DFT results

crystal & system & theory & remark & result \\
\hline
silicon (001) (clean, 2x1 reconstruction) & band of the Si-Si stretch of SiH bonded to two Cl and Si (mixed with the motion of the slab's own bonds; symmetric Si-Cl stretch of Cl bonded to Si; one mode per cell) at the reacting site after the step SiH2Cl2(g) → SiHCl2* + H* (at the two atoms of one dimer (bare Si and bare Si)), 2.4 nm² cell & GGA-PBEsol & not checked against measurements; the product may have lower forms; rough, from few k-points & sum of the two in-plane components of the infrared intensity per cell 2.3 km/mol \\
hydroxylated α-Al$_{2}$O$_{3}$(0001) surface with 15.3 bridging OH groups per nm² & band of the bend of CH bonded to two C and Hf (mixed with the bend of OH bonded to two Al; the 6th highest in wavenumber of 8 such; one mode per cell) at the reacting site after the step O-H* + Hf(MeCp)2Me(OMe) → O-Hf(MeCp)2(OMe)* + CH4, 1.4 nm² cell & GGA-PBEsol & not checked against measurements; the product may have lower forms & infrared intensity per cell for polarization perpendicular to the surface 30 km/mol \\
(0001)-oriented β-Si$_{3}$N$_{4}$ with 6.0 NH$_{2}$ and 6.0 NH surface species per nm² & band of the C-C stretch of CH3 bonded to C (mixed with the rock of CH3 bonded to C; one mode per cell) at the reacting site after the step N-H* + Hf(NEtMe)4 → N-Hf(NEtMe)3* + HNEtMe, 1.5 nm² cell & r²SCAN+rVV10 & not checked against measurements; the product may have lower forms & infrared intensity per cell for polarization perpendicular to the surface 1.3 km/mol \\
amorphous InGaZnO$_{4}$ surface carrying 6.9 × 10¹⁴ OH/cm² & band of the Ga-O stretch of OH bonded to Ga (mixed with the bend of OH bonded to two Zn; the lower in wavenumber of 2 such; one mode per cell), 1.2 nm² cell & GGA-PBEsol & not checked against measurements; one small patch, and a learned potential made the glass; rough, from few k-points & sum of the two in-plane components of the infrared intensity per cell 39 km/mol \\
α-cristobalite SiO$_{2}$(101) with a single-silanol density of 4.9 nm⁻² & band of the Si-O stretch of O bonded to Hf and Si (mixed with the Hf-O stretch of O bonded to Hf and Si; one mode per cell) at the reacting site before the step Hf-O-H* + HfCl4 → Hf-O-HfCl3* + HCl (earlier: HfCl4 binds at O-H and loses Cl as HCl, then H2O replaces the grafted group's Cl with OH, releasing HCl (three times)), 1.6 nm² cell & GGA-PBEsol & not checked against measurements; rough, from few k-points & sum of the two in-plane components of the infrared intensity per cell 32 km/mol \\
Ge(100)-(2×1) surface made up of H–Ge–Ge–OH dimers with all OH groups on one side of the row & band of the torsion of OH bonded to Ge (the lower in wavenumber of 2 such; one mode per cell) at the reacting site after the step O-H* + Hf(NEtMe)4 → O-Hf(NEtMe)3* + HNEtMe, 1.3 nm² cell & GGA-PBEsol & not checked against measurements; the product may have lower forms; rough, from few k-points & sum of the two in-plane components of the infrared intensity per cell 100 km/mol \\
hydroxylated ($\bar{1}$11)-oriented monoclinic HfO$_{2}$ surface with 2.3 × 10¹⁴ terminal and 2.3 × 10¹⁴ bridging OH per cm² & band of the antisymmetric C-H stretch of CH3 bonded to Si (mixed with the antisymmetric C-H stretch of CH3 bonded to N; 5 modes per cell) at the reacting site after the step O-H* + SiMe2(NMe2)2 → O-SiMe2(NMe2)* + HNMe2, 1.3 nm² cell & GGA-PBEsol & not checked against measurements; the product may have lower forms & infrared intensity per cell for polarization perpendicular to the surface 7.2 km/mol \\